Computed values

[r2SCAN+U] Al₃MoO₆ in R32, (011̄8) facet: E_surf = 1.8 J m-2
[DFT-PBEsol] Pt₂PbSb in Pmmn, (101) facet: E_surf = 0.8 J m-2
[DFT (r2SCAN)] LaPt₁₂ in I4/mmm, (100) facet: E_surf = 1.6 J m-2
[DFT (r2SCAN)] BiNiO(AsO4) in P-1, (10-1) surface: E_surf = 0.7 J m-2
[DFT (r2SCAN)] Mg₂VO₃ in Immm, (130) facet: E_surf = 1.2 J m-2
[r2SCAN+rVV10] Ca₅YWO₅NF₆ in P1, (111) facet: E_surf = 0.8 J m-2
[r2SCAN+rVV10] (CO₂)(TeF₆)₂ in C2/m, (131̄) facet: E_surf = 0.1 J m-2
[DFT (r2SCAN)] La₃YO₆ in Ia3̄, (111) facet: E_surf = 0.8 J m-2
[DFT (r2SCAN)] Ba₂LaAlO₅ in I4/mcm, (211) facet (remark: perhaps lowered by a distortion): E_surf = 0.5 J m-2
[r2SCAN+rVV10] Cs₆Pb₅InBr₁₈ in P1̄, (001) facet: E_surf = 0.2 J m-2
[r2SCAN+rVV10] PbHg₆Cd₁₁Se₆S₁₂ in P1, (11̄0) facet: E_surf = 0.3 J m-2
[DFT (r2SCAN)] YZr₂ in P6/mmm, (101̄1) facet: E_surf = 1.5 J m-2
[DFT (r2SCAN)] LaMn₂Ni₃ in Cmmm, (130) facet: E_surf = 1.6 J m-2
[DFT (r2SCAN)] Al3SbTe6 in P-31c, (30-31) surface: E_surf = 0.2 J m-2
[DFT (r2SCAN)] cubic antiperovskite Ni₃ZnN, (111) facet, NM calculation: E_surf = 1.9 J m-2
[DFT (r2SCAN)] LiTiTa₃N₅ in Pmm2, (012) facet: E_surf = 2.4 J m-2
[DFT (r2SCAN)] wulfenite (PbMoO4) in I41/a, (112) surface: E_surf = 0.3 J m-2
[DFT (r2SCAN)] TaGa₂ in Cmcm, (021) facet: E_surf = 1.8 J m-2
[DFT (r2SCAN)] ZrWC₂ in P6₃/mmc, (202̄3) facet: E_surf = 2.7 J m-2
[DFT-PBEsol] AlSF in P4₂/mmc, (001) facet (remark: may be polar): E_surf = 2.4 J m-2
[DFT-PBEsol] Ti₅Nb₃SnO in C222₁, (010) facet: E_surf = 2.0 J m-2
[DFT (r2SCAN)] Hf₂GeSi₃ in Amm2, (102) facet: E_surf = 1.3 J m-2
[DFT (r2SCAN)] TlAlO₂ in Pna2₁, (110) facet: E_surf = 0.8 J m-2
[DFT (r2SCAN)] TaCoB in Pnma, (013) facet: E_surf = 3.3 J m-2
[r2SCAN+rVV10] galena (PbS), (311) facet: E_surf = 0.5 J m-2
[DFT (r2SCAN)] Mg₃Zn₁₆AlO(OH)₂₀F₁₉ in P1, (101) facet: E_surf = 0.7 J m-2
[DFT (r2SCAN)] OsPd₁₁Au₄Sn₁₆ in C2/m, (111̄) facet: E_surf = 0.9 J m-2
[DFT-PBEsol] TiNbAl₂ in I4/mmm, (213) facet: E_surf = 2.2 J m-2
[r2SCAN+U+rVV10] Y2Ni2O7 in Fd-3m, (111) surface, no spin (remark: may be polar): E_surf = 1.7 J m-2
[DFT (r2SCAN)] LiCu2NbS4 in P31, (10-11) surface: E_surf = 0.4 J m-2
[DFT (r2SCAN)] YTh₂N₂ in P3̄m1, (011̄2) facet: E_surf = 0.9 J m-2
[DFT (r2SCAN)] ScB₄ in P4/mbm, (211) facet: E_surf = 1.9 J m-2